Calculated properties

With DFT-r2SCAN, we obtain for the Ca-Pt-Cu compound CaPtCu (Imma, #74) a Vzz(Ca) of -0.80 ×10²¹ V/m², an EFG asymmetry parameter η at the Ca site of 0.67, a modulus of the calcium nuclear quadrupole coupling e²Qq/h of 0.793 MHz, a Ca NQR frequency ν_NQR (highest line) of 0.162 MHz, a Vzz(Cu) of -6.01 ×10²¹ V/m² and an EFG asymmetry parameter η at the Cu site of 0.79.
Calculations on YFe4B (yttrium iron boride) (P6/mmm, #191) with DFT-r2SCAN yield a Vzz(B) of -0.63 ×10²¹ V/m², an EFG asymmetry parameter η at the B site of 0.00, a modulus of the boron nuclear quadrupole coupling e²Qq/h of 0.623 MHz and a B NQR frequency ν_NQR (highest line) of 0.311 MHz.
With DFT-r2SCAN, we obtain for LaSiF (Cmcm) a Vzz(F) of 1.15 ×10²¹ V/m² and an EFG asymmetry parameter η at the F site of 0.15.
With r²SCAN+rVV10, we obtain for CsUZrTe5 (cesium uranium zirconium telluride) (Pmma, #51) a Vzz(Cs) of 0.66 ×10²¹ V/m², an EFG asymmetry parameter η at the Cs site of 0.56, a modulus of the cesium nuclear quadrupole coupling e²Qq/h of 0.054 MHz, a Cs NQR frequency ν_NQR (highest line) of 0.011 MHz, a Vzz(Zr) of -5.93 ×10²¹ V/m² and an EFG asymmetry parameter η at the Zr site of 0.15.
With DFT-r2SCAN, we obtain for the Pt-Cu-In compound Pt6Cu2In (P4_2/mnm, #136) a Vzz(Cu) of -1.50 ×10²¹ V/m², an EFG asymmetry parameter η at the Cu site of 0.12, a modulus of the copper nuclear quadrupole coupling e²Qq/h of 8.00 MHz, a Cu NQR frequency ν_NQR (highest line) of 4.01 MHz, a Vzz(In) of -6.74 ×10²¹ V/m² and an EFG asymmetry parameter η at the In site of 0.05.
With DFT-r2SCAN, we obtain for Li4ScOsO6 (C2) a Vzz(Sc) of 1.01 ×10²¹ V/m², an EFG asymmetry parameter η at the Sc site of 0.31, a modulus of the scandium nuclear quadrupole coupling e²Qq/h of 5.39 MHz and a Sc NQR frequency ν_NQR (highest line) of 1.14 MHz.
Calculations on the Ba-Pd-Zn compound BaPdZn3 (Pm-3m, #221) with DFT-r2SCAN yield a Vzz(Ba) of 0.00 ×10²¹ V/m², a Vzz(Pd) of 0.00 ×10²¹ V/m², a Vzz(Zn) of -12.7 ×10²¹ V/m², an EFG asymmetry parameter η at the Zn site of 0.00, a modulus of the zinc nuclear quadrupole coupling e²Qq/h of 37.5 MHz and a Zn NQR frequency ν_NQR (highest line) of 11.3 MHz.
With DFT-r2SCAN, we obtain for the Zr-Ni-Pd compound Zr2NiPd (Amm2, #38) a Vzz(Ni) of 3.58 ×10²¹ V/m², an EFG asymmetry parameter η at the Ni site of 0.92, a modulus of the nickel nuclear quadrupole coupling e²Qq/h of 14.0 MHz, a Ni NQR frequency ν_NQR (highest line) of 7.93 MHz, a Vzz(Pd) of 11.0 ×10²¹ V/m² and an EFG asymmetry parameter η at the Pd site of 0.39.
Calculations on the Zr-Zn-In-Ga compound ZrZnInGa (Pmmm, #47) with DFT-r2SCAN yield a Vzz(Ga) of 9.26 ×10²¹ V/m², an EFG asymmetry parameter η at the Ga site of 0.16, a modulus of the gallium nuclear quadrupole coupling e²Qq/h of 38.3 MHz and a Ga NQR frequency ν_NQR (highest line) of 19.2 MHz.
Calculations on Cu5MnBr12 (copper manganese bromide) (C2/m, #12) with r²SCAN+U+rVV10 yield a Vzz(Mn) of 5.57 ×10²¹ V/m², an EFG asymmetry parameter η at the Mn site of 0.06, a modulus of the manganese nuclear quadrupole coupling e²Qq/h of 44.5 MHz and a Mn NQR frequency ν_NQR (highest line) of 13.3 MHz.
Calculations on Ti2CrCoRh2Al2 (P-4m2) with DFT-r2SCAN yield a Vzz(Al) of -0.37 ×10²¹ V/m², an EFG asymmetry parameter η at the Al site of 0.63, a modulus of the aluminum nuclear quadrupole coupling e²Qq/h of 1.33 MHz and an Al NQR frequency ν_NQR (highest line) of 0.373 MHz.
Calculations on SrRhGa3 (P63/mmc) with DFT-r2SCAN yield a Vzz(Sr) of 1.03 ×10²¹ V/m², an EFG asymmetry parameter η at the Sr site of 0.00, a modulus of the strontium nuclear quadrupole coupling e²Qq/h of 7.58 MHz, a Sr NQR frequency ν_NQR (highest line) of 1.26 MHz, a Vzz(Rh) of -2.49 ×10²¹ V/m² and an EFG asymmetry parameter η at the Rh site of 0.00.
Calculations on CaMn(HAsO4)2·2H2O (P-1, #2) with r²SCAN+U+rVV10 yield a Vzz(Ca) of 2.52 ×10²¹ V/m², an EFG asymmetry parameter η at the Ca site of 0.85, a modulus of the calcium nuclear quadrupole coupling e²Qq/h of 2.49 MHz, a Ca NQR frequency ν_NQR (highest line) of 0.492 MHz, a Vzz(Mn) of 2.72 ×10²¹ V/m² and an EFG asymmetry parameter η at the Mn site of 0.15.
With r²SCAN+rVV10, we obtain for CsLiAg2Cl4 (I-42m) a Vzz(Cs) of -3.04 ×10²¹ V/m², an EFG asymmetry parameter η at the Cs site of 0.00, a modulus of the cesium nuclear quadrupole coupling e²Qq/h of 0.252 MHz, a Cs NQR frequency ν_NQR (highest line) of 0.054 MHz, a Vzz(Li) of -0.015 ×10²¹ V/m² and an EFG asymmetry parameter η at the Li site of 0.00.
Calculations on the Rh-Mn-Al compound Rh2MnAl (P4/mmm, #123) with DFT-r2SCAN yield a Vzz(Al) of 0.52 ×10²¹ V/m², an EFG asymmetry parameter η at the Al site of 0.00, a modulus of the aluminum nuclear quadrupole coupling e²Qq/h of 1.84 MHz and an Al NQR frequency ν_NQR (highest line) of 0.553 MHz.
With DFT-r2SCAN, we obtain for ScNiZn4 (C2/m) a Vzz(Sc) of 3.40 ×10²¹ V/m², an EFG asymmetry parameter η at the Sc site of 0.35, a modulus of the scandium nuclear quadrupole coupling e²Qq/h of 18.1 MHz, a Sc NQR frequency ν_NQR (highest line) of 3.83 MHz, a Vzz(Ni) of 1.85 ×10²¹ V/m² and an EFG asymmetry parameter η at the Ni site of 0.72.
Calculations on Mn2AuGa (P4/mmm) with DFT-r2SCAN yield a Vzz(Mn) of -1.40 ×10²¹ V/m², an EFG asymmetry parameter η at the Mn site of 0.21, a modulus of the manganese nuclear quadrupole coupling e²Qq/h of 11.2 MHz, a Mn NQR frequency ν_NQR (highest line) of 3.32 MHz, a Vzz(Ga) of -4.86 ×10²¹ V/m² and an EFG asymmetry parameter η at the Ga site of 0.00.
Calculations on elpasolite-type Cs2KAgF6 with DFT-r2SCAN yield a Vzz(Cs) of 0.00 ×10²¹ V/m², a Vzz(K) of 0.017 ×10²¹ V/m², an EFG asymmetry parameter η at the K site of 0.00, a modulus of the potassium nuclear quadrupole coupling e²Qq/h of 0.025 MHz, a K NQR frequency ν_NQR (highest line) of 0.013 MHz and a Vzz(Ag) of 0.00 ×10²¹ V/m².
With DFT-r2SCAN, we obtain for AgRhSnS3 (silver rhodium tin sulfide) (Cmcm, #63) a Vzz(Ag) of -11.4 ×10²¹ V/m², an EFG asymmetry parameter η at the Ag site of 0.74, a Vzz(Rh) of 5.72 ×10²¹ V/m², an EFG asymmetry parameter η at the Rh site of 0.62, a Vzz(Sn) of -19.3 ×10²¹ V/m² and an EFG asymmetry parameter η at the Sn site of 0.17.
Calculations on Cs2TcO4 (Pnma) with DFT-r2SCAN yield a Vzz(Tc) of -8.42 ×10²¹ V/m², an EFG asymmetry parameter η at the Tc site of 0.10, a modulus of the technetium nuclear quadrupole coupling e²Qq/h of 26.3 MHz and a Tc NQR frequency ν_NQR (highest line) of 4.37 MHz.
With DFT-r2SCAN, we obtain for the Ti-Fe-Al compound TiFeAl (Cmcm, #63) a Vzz(Ti) of 0.92 ×10²¹ V/m², an EFG asymmetry parameter η at the Ti site of 0.25, a modulus of the titanium nuclear quadrupole coupling e²Qq/h of 5.49 MHz, a Ti NQR frequency ν_NQR (highest line) of 1.17 MHz, a Vzz(Fe) of 1.98 ×10²¹ V/m² and an EFG asymmetry parameter η at the Fe site of 0.06.
With DFT-r2SCAN, we obtain for VMn4Co10Ga5 (R-3m) a Vzz(V) of 1.05 ×10²¹ V/m², an EFG asymmetry parameter η at the V site of 0.00, a modulus of the vanadium nuclear quadrupole coupling e²Qq/h of 1.32 MHz and a V NQR frequency ν_NQR (highest line) of 0.282 MHz.
Calculations on Cs5P2I (I4/mcm) with r²SCAN+rVV10 yield a Vzz(P) of 10.4 ×10²¹ V/m², an EFG asymmetry parameter η at the P site of 0.08, a Vzz(I) of 3.06 ×10²¹ V/m², an EFG asymmetry parameter η at the I site of 0.00, a modulus of the iodine nuclear quadrupole coupling e²Qq/h of 50.9 MHz and an I NQR frequency ν_NQR (highest line) of 15.3 MHz.
With DFT-r2SCAN, we obtain for the Ca-Fe-Rh compound CaFeRh (Imma, #74) a Vzz(Ca) of -0.88 ×10²¹ V/m², an EFG asymmetry parameter η at the Ca site of 0.59, a modulus of the calcium nuclear quadrupole coupling e²Qq/h of 0.873 MHz, a Ca NQR frequency ν_NQR (highest line) of 0.180 MHz, a Vzz(Fe) of -5.27 ×10²¹ V/m² and an EFG asymmetry parameter η at the Fe site of 0.53.